Calculated properties

Zn7Al in Fm-3m / SG4 / ν_VRH 0.339 / longitudinal wave velocity of the polycrystalline aggregate 4.321 km s⁻¹ / S-wave velocity of the polycrystalline material 2.134 km s⁻¹ / Debye temperature (elastic) 292.4 K
CoFePdNi in P2/m / r²SCAN (remark: doubtful: the cell isn't fully relaxed) / ν_VRH 0.324 / longitudinal wave velocity of the polycrystalline aggregate 5.413 km s⁻¹ / S-wave velocity of the polycrystalline material 2.761 km s⁻¹ / Debye temperature (elastic) 398.9 K